1. C on Si's site near the interface of nitrided SiO2 on the polar faces of 4H-SiC, 0.9 Å into the amorphous SiO2 from interface 2, the C face, (000-1), of 4H-SiC against nitrided SiO2, at a site bonded to 1 C + 3 O: TASK (remark: one site in one model; includes a wider rearrangement of the stack; not converged with the cell's size; its depth differs with its charge; the same calculation in HSE06 missed its lab check) effective Hubbard correlation energy U of the defect at charge +1 -0.61 eV